Simulation summary

According to DD-r²SCAN, As on Si's site next to Sb on Si's site in diamond cubic Si [Fd-3m] (net spin 1 μB at charge +1 and 0 μB at charge 0) (remark: it has rearranged away from the named sites; the pair isn't bound at some charges; one vibration describes it poorly; from an extrapolated curve; such values missed their lab check) has a S (q = 0, from the q = +1 geometry) of 20.
At the HSE06 level, Sn_Si-V_Si in alpha-quartz silica (net spin 0 μB at charge -2 and 1 μB at charge -3) (remark: the same atoms are lower as another defect; a lower electronic state was found; it has rearranged away from the named sites; one charge is never the lowest (negative U); an unsure charge correction; one vibration describes it poorly; from an extrapolated curve; such values missed their lab check) shows a S (q = -3, from the q = -2 geometry) of 46.